Calculated properties

The reaction O-SiH2(NEt2)* + O3 → O-SiH(NEt2)(OOOH)* (oxidant's insertion; following O-H* + SiH2(NEt2)2 → O-SiH2(NEt2)* + HNEt2; the grafted Si is bonded to one O of the surface) on hydroxylated (101) surface of α-cristobalite SiO2, 4.9 OH nm⁻², all single silanols (surface supercell of 1.63 nm²) was studied in r2SCAN+rVV10, where its difference in zero-point energy between the transition state and the adsorbed state equals -0.09 eV, its difference in zero-point energy between the transition state and the separated reactants equals -0.04 eV, its zero-point energy correction to the adsorption energy before reaction equals 0.05 eV and its zero-point vibrational energy (ZPVE) correction to the reaction energy of the product relative to the separated reactants equals 0.18 eV.

The reaction Si-H* + Sb(NMe2)3 → Si-Sb(NMe2)2* + HNMe2 (ligand exchange on a hydrogen-ended surface) on H-saturated Si(100)-(2×1) dimer surface, one H per dimer atom (surface supercell of 1.18 nm²) was studied in r2SCAN+rVV10, where its difference in zero-point energy between the transition state and the adsorbed state equals -0.04 eV, its difference in zero-point energy between the transition state and the separated reactants equals -0.03 eV, its zero-point energy correction to the adsorption energy before reaction equals 0.01 eV and its ZPE(separated products) − ZPE(separated reactants) equals 0.09 eV.

The reaction N-H* + Si3H8 → N-SiH2(SiH3)* + SiH4 (first ligand exchange) on β-Si3N4(0001) terminated with 6.0 NH2 and 6.0 NH groups per nm² (simulation cell of area 1.50 nm²) was studied in r2SCAN+rVV10 (remark: the saddle covers only part of the step), where its ZPE(TS) − ZPE(adsorbed reactants) equals -0.12 eV and its zero-point vibrational energy (ZPVE) correction to the transition state energy with respect to the isolated reactants equals -0.08 eV.

Within r2SCAN+rVV10, the reaction C (second layer) + Si (top layer) → C (top layer) + Si (second layer) (direct exchange between the top two layers; the two bonded atoms swap places directly, with no adatom or vacancy to help) on clean Si(001)-2x1 with its in-plane lattice constant changed by +1.5% (surface supercell of 2.44 nm²) (remark: the reference surface relaxed to a lower form) is found to have a change in activation barrier due to zero-point energy of -0.02 eV.

Within r2SCAN+rVV10, the etch step NF3(g) → F (on 1 Ga) + NF2 (on 1 P) (NF3 breaking its N-F bond) on bare GaP(110) surface (cell area 1.25 nm²) is found to have a ZPVE correction to the activation barrier from the adsorbed state of -0.04 eV, a ΔZPE‡ (separated reactants → TS) of -0.01 eV, a zero-point correction to the adsorption energy before reaction of 0.03 eV and a zero-point vibrational energy correction to the reaction energy, separated reactants to product of 0.00 eV.

The reaction TaCl5 → TaCl4* + Cl* (dissociative adsorption) on unpassivated Pt(111) surface (surface supercell of 1.07 nm²) was studied in r2SCAN+rVV10 (remark: its electronic state is in doubt), where its difference in zero-point energy between the transition state and the adsorbed state equals -0.02 eV, its difference in zero-point energy between the transition state and the separated reactants equals 0.00 eV, its zero-point energy correction to the adsorption energy before reaction equals 0.02 eV and its zero-point vibrational energy (ZPVE) correction to the reaction energy of the product relative to the separated reactants equals 0.00 eV.

Within r2SCAN+rVV10, the reaction O-H* + Si2Cl6 → O-Si(SiCl3)Cl2* + HCl (first ligand exchange; SiCl3 = trichlorosilyl) on hydroxylated m-ZrO2(-111) with 2.3 terminal OH, 2.3 bridging OH and 2.3 H2O per nm² (simulation cell of area 1.33 nm²) (remark: other bonds change too; the saddle covers only a later part of the step) is found to have a zero-point correction to the activation barrier (from the start of the path) of -0.08 eV and a zero-point vibrational energy (ZPVE) correction to the transition state energy with respect to the isolated reactants of -0.06 eV.

The etch step (*F)(*O)3ZnF → the surface without it + ZnF2(g) (ZnF2 leaving; once the site has reacted with 2 HF) on pristine wurtzite ZnO(10-10) (in-plane cell area of 1.34 nm²) was studied in r2SCAN+rVV10 (remark: it's only for a move to another site; the saddle may be that of another motion), where its zero point correction to the reaction barrier equals -0.01 eV.

The ligand transfer F* + Zn(CH3)2 → CH3* + ZnF(CH3), which hands CH3 to a top Al atom (originally bonded to 4 F and 2 O) on AlOF (amorphous) (cell area 1.39 nm²) was studied in r2SCAN+rVV10 (remark: one site of one small amorphous model; the starting site has a lower form), where its ZPVE correction to the activation barrier from the adsorbed state equals -0.01 eV, its ΔZPE‡ (separated reactants → TS) equals 0.07 eV, its zero-point correction to the adsorption energy before reaction equals 0.07 eV and its ZPVE correction to ΔE_rxn (separated products relative to separated reactants) equals 0.04 eV.

Within r2SCAN+rVV10, the reaction NH3(g) + CH3* → NH2* + CH4(g) (exchange with a surface group; the molecule's H atom bonds to the surface group's C atom, and the rest of the molecule stays on the surface) at a surface Ga atom on otherwise H-terminated GaN(0001) under −1.5% in-plane strain (three-quarters of the surface atoms H-terminated, an adjacent Ga among them, A = 1.02 nm² per cell) is found to have a difference in zero-point energy between the transition state and the adsorbed state of -0.17 eV, a difference in zero-point energy between the transition state and the separated reactants of -0.02 eV, a zero-point energy correction to the adsorption energy before reaction of 0.15 eV and a ZPE(separated products) − ZPE(separated reactants) of 0.04 eV.

Within r2SCAN+rVV10, the reaction O-H* + Ti(OiPr)4 → O-Ti(OiPr)3* + iPrOH (first ligand exchange) on hydroxylated m-HfO2(-111) (2.3 terminal OH, 2.3 bridging OH and 2.3 H2O per nm²) (surface supercell of 1.31 nm²) is found to have a difference in zero-point energy between the transition state and the adsorbed state of -0.10 eV, a difference in zero-point energy between the transition state and the separated reactants of -0.09 eV, a zero-point energy correction to the adsorption energy before reaction of 0.01 eV and a ZPE(separated products) − ZPE(separated reactants) of 0.00 eV.

The etch step *Ru + *F → RuF(g) (the Ru is an adatom, and takes F from the terrace) on RuAl(110) with 1.0 F per nm² on its terrace (1.00 nm² cell) was studied in r2SCAN+rVV10 (remark: r2SCAN+rVV10's magnetism here may be an artefact), where its change in zero-point energy from initial state to transition state equals -0.01 eV.

The etch step (*GeH)(*Si)2Si(OH) + HCl(g) → (*GeH)(*Si)2SiCl + H2O(g) (HCl replacing OH) on Si0.5Ge0.5(100) with Si–OH and Ge–H on every dimer, alternating between the two sides of the row (reacting Si initially bonded to O (1.66 Å), Si (2.35 Å), Si (2.36 Å) and Ge (2.47 Å), breaking the 1.66 Å bond, cell area 1.22 nm²) was studied in r2SCAN+rVV10 (remark: one random arrangement of the alloy), where its change in zero-point energy from the adsorbed reactant to the transition state equals 0.08 eV, its zero-point correction to the barrier measured from the separated reactants equals 0.14 eV, its ZPE correction to the reactant adsorption energy equals 0.06 eV and its ΔE_ZPE (separated reactants → separated products) equals 0.06 eV.

Within r2SCAN+rVV10, the reaction P(SiH3)3(g) + Cl* → P(SiH3)2* + SiH3Cl(g) (exchange with a surface group; the two bonds swap partners) at a surface Ge atom on Cl-covered Ge(111) (surface supercell of 1.25 nm²) (remark: the saddle covers only part of the step) is found to have a difference in zero-point energy between the transition state and the adsorbed state of 0.08 eV and a difference in zero-point energy between the transition state and the separated reactants of 0.08 eV.

Within r2SCAN+rVV10, the etch step *GaCl + Cl2(g) → *GaCl-Cl + Cl (on 1 As), where Cl is shared with Ga (Cl2 splitting its Cl-Cl bond; once the site has reacted with 1 Cl2) on bare (110) surface of GaAs (in-plane cell area of 1.35 nm²) (remark: the molecule first splits at other atoms; the saddle covers only a later part of the step) is found to have a zero-point correction to the activation barrier (from the start of the path) of -0.01 eV and a zero-point correction to the barrier measured from the separated reactants of 0.02 eV.

Within r2SCAN+rVV10, the reaction CH3(g) + H* → CH4(g) (abstraction by a radical) at a surface N adatom on N-adatom 2×2 surface of InN(0001), covered with H (surface supercell of 1.30 nm²) (remark: an electron probably moves on adsorption; the surface has already gained unpaired spins) is found to have a difference in zero-point energy between the transition state and the adsorbed state of -0.14 eV and a zero-point energy correction to the adsorption energy before reaction of 0.11 eV.